{"compound": "D022 VNi3", "space_group": "No. 139", "method": "RPBE", "remark": "not checked against measurements", "squared Drude plasma energy (along a) [eV²]": 13.5, "squared Drude plasma energy (along c) [eV²]": 13.2}
{"compound": "pristine W(110)", "system": "reaction MoF6 → MoF5* + F* at a full inhibitor layer of aniline (bound by aniline → C6H6N* + ½ H2; 2.0 per nm²), 1.48 nm² surface unit cell", "method": "rev-vdW-DF2//r2SCAN+rVV10", "remark": "not checked against measurements; other bonds change too", "reaction energy (from the separated reactants to the adsorbed products) [eV]": -4.31}
{"compound": "layered hexagonal Ga0.75Sc0.25N doped with 12.5 cat% Lu, held flat", "system": "no applied stress, one SQS realization with cell contents Ga30Sc12Lu6N48", "method": "r2SCAN+rVV10", "mean Bader charge of Ga [e]": 1.66, "mean Bader charge of Lu [e]": 1.95, "mean Bader charge of Sc [e]": 1.90, "mean Bader charge of N [e]": -1.75}
{"compound": "excess oxygen atom in a-Ru50Ta50", "system": "not ZPE-corrected, lowest-energy site of one cell, surrounding Ta atoms at 2.04, 2.10, 2.11 and 2.13 Å", "method": "r²SCAN", "remark": "not checked against measurements; a learned potential made the glass", "solution energy at the most stable site (per atom, from triplet O2 gas) [eV]": -3.47}
{"compound": "one Sr atom on suspended graphene with a tetravacancy of one C and its three nearest neighbours, mono-H-terminated at all 6 rim atoms", "system": "where the atom settles on the sheet", "method": "r2SCAN+rVV10", "remark": "this method missed its lab check", "distance from the sheet's mid-plane [Å]": 1.27}
{"compound": "gas-phase dissociation AlMe2(OAc) → AlMe2 + OAc", "method": "ωB97M-V//ωB97X-D3(BJ)", "remark": "not checked against measurements", "bond dissociation energy at 0 K [eV]": 6.16}
{"compound": "[In(C6H4O2)(OH)(H2O)3] in water", "system": "octahedral, singlet, ligand bound by 2 phenolic O; ligand, in any protonation state: catecholate", "method": "ωB97M-V/SMD//B3LYP-D4 with no outer waters", "HOMO energy [eV]": -7.370, "LUMO energy (may be a diffuse state) [eV]": 0.247, "continuum solvation energy [kJ/mol]": -198.8, "dipole moment [D]": 13.25}
{"compound": "Si(100) 2×1 with both atoms of every dimer bearing one H, after 3.4 HCl per nm² have adsorbed", "system": "surface unit cell of 1.18 nm²", "method": "r2SCAN+rVV10", "remark": "a rebuilt layer, which a real surface needn't reach", "mean Bader charge (added H bonded to 1 Si) [e]": -0.67, "mean H-Si bond length (added H bonded to 1 Si) [Å]": 1.487}
{"compound": "EI fragmentation SnH2(NH2) + e⁻ → [NH2]⁺ + SnH2 + 2e⁻ (gas phase)", "method": "B2GP-PLYP-D3(BJ)//ωB97X-D3(BJ)", "remark": "not checked against measurements", "thermochemical threshold energy at 0 K [eV]": 13.13}
{"compound": "[Pt(OH)4]²⁻(aq)", "system": "square planar, S = 0", "method": "ωB97M-V/SMD//B3LYP-D4 with no outer waters", "Wiberg bond order from Pt to hydroxide": 0.42}
{"compound": "one additional Al atom in an amorphous borosilicate network with four B atoms per 15 Si atoms", "system": "total cell charge 0, mean over cells of the lowest-energy site", "method": "DD-PBE0 on r2SCAN geometries", "remark": "not checked against measurements; the glass is a bond-switching model", "solution energy (against a free Al atom) [eV]": -1.09}
{"compound": "amorphous SiO2 with 4.1 OH/nm²", "system": "band of the Si-O stretch of OH bonded to Si (mixed with the motion of the slab's own bonds; one mode per cell) at the reacting site after the step O-H* + (O)2HfCl2* → (O)3HfCl* + HCl (earlier: HfCl4 binds at O-H and loses Cl as HCl, then the grafted group loses Cl as HCl to another O-H), 1.5 nm² supercell", "method": "PBEsol", "remark": "one small patch, and a learned potential made the glass; the product may have lower forms", "mean length of the stretching bonds [Å]": 1.630}
{"compound": "gaseous CF3CHF", "system": "name: 1,2,2,2-tetrafluoroethyl radical", "method": "binary-encounter-Bethe (BEB) theory on Hartree-Fock orbitals with an ωB97M-V threshold", "remark": "not checked against measurements", "total electron-impact ionization cross section at 100 eV [Å²]": 6.84, "total electron-impact ionization cross section at 200 eV [Å²]": 6.42, "total electron-impact ionization cross section at 500 eV [Å²]": 4.31, "total electron-impact ionization cross section at 1000 eV [Å²]": 2.76}
{"compound": "antipolar orthorhombic Pbca ZrO2 with cation fractions of 3.12% gallium and 3.12% tantalum", "system": "no applied stress, one SQS realization with cell contents Zr30GaTaO64", "method": "r2SCAN+rVV10", "effective coordination number of Ga": 5.8, "mean bond length of Ga [Å]": 2.049, "effective coordination number of Zr": 6.8, "mean bond length of Zr [Å]": 2.148, "effective coordination number of Ta": 6.7, "mean bond length of Ta [Å]": 2.048}
{"compound": "atomic H adsorbed on Ru(0001) precovered with 0.6 cymene per nm²", "system": "1.59 nm² cell, cymene: p-cymene", "method": "RPBE//rev-vdW-DF2", "remark": "the same calculation in rev-vdW-DF2 missed its lab check on clean surfaces; the clean surface's cell may differ in width", "change in adsorption energy from the clean surface (positive if weaker) [eV]": 0.06}
{"compound": "gas-phase reaction HfEt4 → HfHEt3 + C2H4", "method": "PBE0-D3(BJ)", "remark": "not checked against measurements; the saddle lies below the separated products", "activation enthalpy at 298 K (one step) [kJ/mol]": 118.5, "activation entropy at 298 K and 1 bar (one step) [J/(mol K)]": -43}